compound	space group	system	lab value	functional	result
CoNiSi4	R-3m	Al substituting for Si (10-fold site), 1 in 16	-	DFT (PBE)	a-axis lattice constant 3.816 angstrom; unit-cell parameter c 18.71 angstrom; mean dopant-site bond length (CN = 10) 2.557 angstrom; lattice volume change on a per-atom basis 0.909 %
AsGa2In2Sb3	Cm	-	-	DFT (r2SCAN)	a-axis lattice constant 14.63 angstrom; cell parameter along the b axis 4.399 angstrom; unit-cell parameter c 7.659 angstrom; mass per unit volume 5.536 g/cm³; average nearest-neighbor distance 2.609 angstrom; average distance between As and its 4 nearest neighbours 2.623 angstrom
BaO6SrTi2	Cm	Sc(Ti) (site 1 of 2), 1 in 6	-	DFT (PBEsol)	a-axis lattice constant 5.615 angstrom; cell parameter along the b axis 5.614 angstrom; unit-cell parameter c 7.940 angstrom; mean dopant-site bond length (CN = 6) 2.070 angstrom; lattice volume change on a per-atom basis 2.185 %
FeNi	-	thin (110)-oriented layer, about 9 Å thick ({100} on the underlying cubic axes)	-	DFT (PBE)	a-axis lattice constant 3.555 angstrom; cell parameter along the b axis 3.576 angstrom; average nearest-neighbor distance 2.478 angstrom; thickness between the outermost atoms 7.058 angstrom
InN2Y	Imm2	Ti(Y) (site 3 of 4), 1 in 8	-	DFT (PBE)	a-axis lattice constant 4.812 angstrom; cell parameter along the b axis 4.815 angstrom; unit-cell parameter c 19.08 angstrom; mean dopant-site bond length (CN = 6) 2.260 angstrom; lattice volume change on a per-atom basis -1.288 %
Ge2MoSi2W	P1	-	-	DFT (PBE)	a-axis lattice constant 3.283 angstrom; cell parameter along the b axis 4.660 angstrom; unit-cell parameter c 6.564 angstrom; mass per unit volume 9.176 g/cm³; average nearest-neighbor distance 2.643 angstrom; average distance between W and its 10 nearest neighbours 2.682 angstrom
galena (PbS)	Fm-3m	-	a = 5.97 Å (rock salt, 298 K)	DFT (PBEsol)	a-axis lattice constant 5.898 angstrom
InNbSi2	R3m	-	-	DFT (PBEsol)	a-axis lattice constant 3.444 angstrom; unit-cell parameter c 21.64 angstrom; mass per unit volume 5.913 g/cm³; average nearest-neighbor distance 2.544 angstrom; shortest interatomic distance 2.357 angstrom
CdSSeSn	R3m	-	-	rVV10	a-axis lattice constant 4.166 angstrom; unit-cell parameter c 23.90 angstrom; mass per unit volume 4.744 g/cm³; average nearest-neighbor distance 2.642 angstrom; average interlayer spacing 7.968 angstrom
Al4AsP3	P-43m	-	-	DFT (PBE)	a-axis lattice constant 5.561 angstrom
Br6SnZn	-	2D sheet	-	DFT (PBEsol)	a-axis lattice constant 6.570 angstrom; average nearest-neighbor distance 2.603 angstrom; thickness between the outermost atoms 3.022 angstrom; average distance between Br and its 2 nearest neighbours 2.612 angstrom
GeO4Si	P21	-	-	DFT (PBE)	a-axis lattice constant 5.077 angstrom; cell parameter along the b axis 5.115 angstrom; unit-cell parameter c 7.147 angstrom; mass per unit volume 2.947 g/cm³; conventional-cell β 90.27 deg; average distance between Si and its 4 nearest neighbours 1.630 angstrom